Calculated properties

Sr6Li23 (Fm-3m) | DFT-r2SCAN | mean atoms-in-molecules (AIM) basin volume for Li 5.1 Å³ | mean atoms-in-molecules (AIM) basin volume for Sr 33.9 Å³
Cu9Mn3Sm2P7 (P-6) | DFT-r2SCAN | 400–700 nm absorption cross section per volume of a sphere in water in the small-particle limit 12 μm²/μm³ | 700–1350 nm absorption cross section per volume of a sphere in water in the small-particle limit 3.3 μm²/μm³
SnPdRh (Pnma) | DFT-r2SCAN (remark: metallic, and in good metals electrons carry most of the heat) | Wiedemann–Franz estimate of κe at T = 300 K 26 W/(m·K) | K/G 3.91 | compressional wave velocity 4.50 km/s | transverse wave speed cT 1.96 km/s | average sound velocity 2.22 km/s | Debye temperature θD 261 K | amorphous limit of the lattice thermal conductivity 0.73 W/(m·K)
RhMgSc2 (Fm-3m) | DFT-r2SCAN | R(450 nm) 42 % | R(550 nm) 37 % | R(633 nm) 37 % | R(650 nm) 38 %
Ta2HfScC4 (P2/m) | DFT-r2SCAN | Drude plasma frequency 5.45 eV | root-mean-square Fermi velocity 8.38 ×10⁵ m/s | ρ0 × λ 14.1 ×10⁻¹⁶ Ω m² | lowest free-carrier plasma energy 5.40 eV | maximum Drude plasma frequency 5.50 eV | product of resistivity and electron mean free path along the most favourable axis 13.8 ×10⁻¹⁶ Ω m²
NbCrNi6 (Pmm2) | DFT-r2SCAN | enthalpy of formation -0.12 eV atom⁻¹
YLi2AsO (P4/mmm) | DFT-r2SCAN | EFG tensor eigenvalue Vzz for As 2.90 ×10²¹ V/m² | arsenic electric field gradient (EFG) asymmetry parameter 0.00 | magnitude of CQ(As) 21.8 MHz | maximum arsenic nuclear quadrupole resonance (NQR) frequency 10.9 MHz | EFG tensor eigenvalue Vzz for O -1.88 ×10²¹ V/m² | oxygen electric field gradient (EFG) asymmetry parameter 0.00
Zr4O5N2 (I4cm) | DFT-r2SCAN | 4d-projected electron count per Zr site in the occupied bands 1.8 | centre of gravity of the occupied Zr 4d states with respect to the top of the valence band -3.54 eV | 2p-projected electron count per O site in the occupied bands 4.9 | centre of gravity of the occupied O 2p states with respect to the top of the valence band -3.35 eV | 2p-projected electron count per N site in the occupied bands 4.2 | centre of gravity of the occupied N 2p states with respect to the top of the valence band -1.68 eV
LaYNi2P2 (P-3m1) | DFT-r2SCAN | real part of the dielectric constant at a wavelength of 633 nm 3.5 | imaginary part of the relative permittivity at 633 nm 11
TcSrBa2O6 (P21/c) | DFT-HSE06 | largest absolute integrated magnetization in any Tc atomic sphere 0.54 μ_B
RuCrV (Amm2) | DFT-r2SCAN | V-3d N(EF) per eV per V atom 0.69 | Cr-3d N(EF) per eV per Cr atom 0.60 | Ru-4d N(EF) per eV per Ru atom 0.54
HfRu2Si (P4/mmm) | DFT-r2SCAN | interband part of Im ε(ω) at a photon energy of 0.5 eV 6.9 | interband part of Im ε(ω) at a photon energy of 0.75 eV 31 | interband part of Im ε(ω) at a photon energy of 1 eV 28 | interband part of Im ε(ω) at a photon energy of 1.25 eV 21 | interband part of Im ε(ω) at a photon energy of 1.5 eV 19 | interband part of Im ε(ω) at a photon energy of 2 eV 16
Au3NaCs2F12 (R-3) | DFT-r2SCAN | magnitude of CQ(Na) 1.10 MHz | maximum sodium nuclear quadrupole resonance (NQR) frequency 0.548 MHz
PtRh3La2Si4 (P-4m2) | DFT-r2SCAN | density of states at the Fermi level 0.54 per eV per atom
C4H6FO6Tb (C2/m) | DFT-HSE06 (remark: 4f levels left out) | computed Eg (direct) 6.70 eV
AuGd2 (Pnma) | DFT-r2SCAN | 5d-projected electron count per Gd site in the occupied bands 2.2 | occupied Gd 5d band centre relative to EF -1.72 eV | 4f-projected electron count per Gd site in the occupied bands 7.0 | occupied Gd 4f band centre relative to EF -5.68 eV | 5d-projected electron count per Au site in the occupied bands 9.5 | occupied Au 5d band centre relative to EF -5.04 eV